## α-quartz SiO2(10-10) with 7.6 vicinal silanols per nm², etch step (*O)3Si(OH) + HF(g) → (*O)2SiF(OH) + *OH (HF breaking the Si-O back bond), 1.31 nm² cell
transition-state theory on rev-vdW-DF2//r2SCAN+rVV10 results
remark: r2SCAN+rVV10 missed its lab check on barriers
log10 of the forward rate per vacant site (s⁻¹) from the gas at a reactant partial pressure of 1 Torr and 25 °C: -20.0
log10 of the forward rate per vacant site (s⁻¹) from the gas at a reactant partial pressure of 1 Torr and 250 °C: -10.5
log10 of the forward rate per vacant site (s⁻¹) from the gas at a reactant partial pressure of 1 Torr and 600 °C: -5.4
base-10 logarithm of the first-order rate constant in s⁻¹ for reaction of the adsorbed reactant at 25 °C: -19.7
base-10 logarithm of the first-order rate constant in s⁻¹ for reaction of the adsorbed reactant at 250 °C: -6.0
base-10 logarithm of the first-order rate constant in s⁻¹ for reaction of the adsorbed reactant at 600 °C: 1.3

## Ge(110) surface with its remaining dangling bonds terminated by H, reaction SiF4(g) → SiF3* + F* (dissociative adsorption) at two bonded surface atoms (bare Ge and bare Ge), 1.36 nm² cell
transition-state theory on RPBE//r2SCAN+rVV10 results
remark: r2SCAN+rVV10 missed its lab check on barriers; a higher saddle may lie on the way
log10 of the rate in s⁻¹ per unoccupied site for gas-phase reactant at 1 Torr crossing the barrier at 300 °C: -9.4
log10 of the rate in s⁻¹ per unoccupied site for gas-phase reactant at 1 Torr crossing the barrier at 400 °C: -7.7
log10 of the rate in s⁻¹ per unoccupied site for gas-phase reactant at 1 Torr crossing the barrier at 500 °C: -6.4